[DFT (PBEsol)] NaLiY2O4 [C2]: ρ = 4.35 g/cc
[r2SCAN+rVV10] ClNbS [P6₃mc], temperature: 300: four-phonon scattering fraction for heat-carrying modes at 300 K from the Boltzmann transport equation with r2SCAN = 3 %, phonon MFP at 50% of cumulative κL at 300 K from the Boltzmann transport equation with r2SCAN = 99.4 nm
[DFT (r2SCAN)] AsCsHgRu [P4/nmm]: electrical resistivity of a square nanowire 8 nm wide at 300 K (r2SCAN) = 47.2 uOhm cm
[DFT (r2SCAN)] BaC₈Cd [Pmmm]: ΔHf = -0.02 eV per atom
[isotropic Eliashberg theory in PBEsol] Ti2B2N [R-3m]: Tc (isotropic Migdal–Eliashberg) = 6.4 K
[rev-vdW-DF2] F₆GeHg₃ [Cmmm]: ΔHf = -1.73 eV per atom
[DFT (r2SCAN)] NaLaCu2Sb2 [P-6m2]: net spin moment = 0.00 μ_B/atom
[DFT (r2SCAN)] CsLaW2O8 [P4/nnc] (remark: without LO-TO splitting): ω_max(Γ) = 963 1/cm
[r2SCAN, from the optical spectrum] HgZn4Cl6 [P-4m2], wavelength: 633, thickness: 10: plasma frequency of the Drude term = 3.36 eV
[phonons alone in r2SCAN, at 300 K] Co₂P [Fm-3m]: r2SCAN electron mean free path at 300 K = 18.2 nm
[r2SCAN with independent particles and G0W0's gap] ScP5 [P21/m]: ion-clamped dielectric constant within the independent-particle approximation (IPA) = 13.33, variation of the optical absorption onset with polarisation = 0.33 eV, theoretical maximum solar cell efficiency for a film 500 nm thick = 15.4 %
[DFT (r2SCAN)] BiN [P6₃/mmc]: ρ = 10.79 g/cc, formation energy with respect to competing phases = 1023 meV atom⁻¹, total DOS at the Fermi energy = 0.16 per eV per atom